Computed values

r²SCAN+rVV10 run on one Cd atom on free-standing monolayer 1H-WS2 with O in place of one S of the upper face, at the transition state for passing through finished: shortest Cd–W interatomic distance = 2.44 Å, deformation energy of the sheet = 8.43 eV